When Rb substituting for Cs (site 1 of 2) in Cs3RhF6 (R-3) (1 in 9) is calculated with PBEsol, the energy of substitution is -0.11 eV.
We ran HSE06 on Ge_Al in Sc6Al2CN (I4/mmm) (1 in 6) (remark: doubtful: it includes the strain energy of another functional's geometry) and found that its energy of substitution is -0.54 eV.
When Fe_Pd in PtPd6Ag (Fm-3m) (1 in 24) is calculated with SevenNet-l3i5 (machine-learned potential), the energy of substitution is 0.08 eV.
When Pb_Ta in HfZrTaSi6 (P2) (1 in 4) is calculated with TM (remark: doubtful: it includes the strain energy of another functional's geometry), the energy of substitution is 4.83 eV.
We ran PBEsol+D3(BJ) on Bi substituting for Se in MgZnSeTe (R3m) (1 in 16) (remark: doubtful: it includes the strain energy of another functional's geometry) and found that its energy of substitution is 3.59 eV.
We ran PBEsol on W_Hf in Mg2HfIn (P4/mmm) (1 in 8) and found that its energy of substitution is 2.12 eV.
When Pb substituting for Ga (site 2 of 3) in In3Ga3S2Te4 (Cm) (1 in 9) is calculated with r2SCAN+SOC (remark: doubtful: it includes the strain energy of another functional's geometry), the energy of substitution is 0.87 eV.
When I_S (next to 1 Ag, 2 Y and 1 Zr) in YAgZrS4 (Imma) (1 in 16) is calculated with LDA (remark: doubtful: it includes the strain energy of another functional's geometry), the energy of substitution is 0.50 eV.
When Ga_In in Sc10In3Te3 (P-62m) (1 in 6) is calculated with r2SCAN+SOC (remark: doubtful: it includes the strain energy of another functional's geometry), the energy of substitution is -0.38 eV.
When Pt_Ag in AgCu6 (I4/mmm) (1 in 5) is calculated with HSE06, the energy of substitution is -0.78 eV.
When Fe substituting for Ni in VNiP (P-62m) (1 in 9) is calculated with HSE06, the energy of substitution is 1.43 eV.
We ran LDA on S_O (4-fold site) in perovskite LaScO3 (1 in 24) (remark: doubtful: it includes the strain energy of another functional's geometry) and found that its energy of substitution is 4.17 eV.
When Sb_Sn in SnGe9Si2 (P-4m2) (1 in 4) is calculated with PET-OMAD-S (machine-learned potential), the energy of substitution is 0.40 eV.
We ran PBEsol on H_O (site 1 of 3) in GeGa2O4 (Ama2) (1 in 24) and found that its energy of substitution is 4.29 eV.
We ran PBEsol on P_O (3-fold site) in Sr2InSbO6 (C2/m) (1 in 18) and found that its energy of substitution is 6.20 eV.
When Mn_Co in PdCoGe (P-62m) (1 in 9) is calculated with HSE06 (remark: not the ground state; doubtful: it relaxed to a cell whose proportions differ from the given one's by over 8%), the energy of substitution is -1.01 eV.
We ran SevenNet-0+D3(BJ) (machine-learned potential) on Pb substituting for As in β-As2Te3 (R-3m) (1 in 14) and found that its energy of substitution is -0.24 eV.
We ran BEEF-vdW on Te substituting for In in chalcopyrite CuInSe2 (I-42d) (1 in 8) (remark: doubtful: it includes the strain energy of another functional's geometry) and found that its energy of substitution is 2.46 eV.
We ran r2SCAN on Nb_Ti in TiCoAl (I4mm) (1 in 9) and found that its energy of substitution is 0.29 eV.
We ran HSE06 on Li substituting for Al (site 1 of 2) in D022 TaAl3 (I4/mmm) (1 in 27) and found that its energy of substitution is 0.87 eV.
We ran LDA on F_O (site 2 of 3) in Bi3GaO6 (P2_1/c) (1 in 24) (remark: doubtful: it includes the strain energy of another functional's geometry) and found that its energy of substitution is -0.67 eV.
When P_O (site 2 of 3) in Ru2O5 (C2/c) (1 in 20) is calculated with PBEsol, the energy of substitution is 0.01 eV.
We ran HSE06 on Bi_Sb in RbKNaSb (F-43m) (1 in 8) (remark: doubtful: it includes the strain energy of another functional's geometry) and found that its energy of substitution is 0.16 eV.
When N_C in YRu2Zn2C (P4/mmm) (1 in 4) is calculated with PBEsol, the energy of substitution is -0.60 eV.
We ran r2SCAN+rVV10 on Au substituting for Co in HfCoSi (Pnma) (1 in 8) and found that its energy of substitution is 0.78 eV.
We ran MACE-MPA-0 (machine-learned potential) on Se substituting for S (4-fold site) in Pb2CdS3 (Imm2) (1 in 15) and found that its energy of substitution is 0.04 eV.
We ran r2SCAN on Ga_Al (next to 4 Al and 8 Pt) in Pt4CuAl3 (C2/m) (1 in 12) and found that its energy of substitution is 1.03 eV.
We ran r2SCAN on C substituting for N in La9In3N2 (P-3m1) (1 in 4) and found that its energy of substitution is 2.30 eV.
When Br_Te (site 4 of 4) in ordered GaTe0.5Se0.125S0.375 (Pm) (1 in 8) is calculated with PBEsol+D3(BJ) (remark: doubtful: it includes the strain energy of another functional's geometry), the energy of substitution is -0.03 eV.
When V substituting for Ge in MnCoGe (P63/mmc) (1 in 12) is calculated with PBEsol (remark: doubtful), the energy of substitution is 0.81 eV.
We ran r2SCAN+SOC on Y_Zr (11-fold site) in Zr6Bi2As (P31m) (1 in 18) (remark: doubtful: it includes the strain energy of another functional's geometry) and found that its energy of substitution is -0.52 eV.
When Au substituting for Mo in TaMoN (P4/nmm) (1 in 8) is calculated with HSE06, the energy of substitution is 2.68 eV.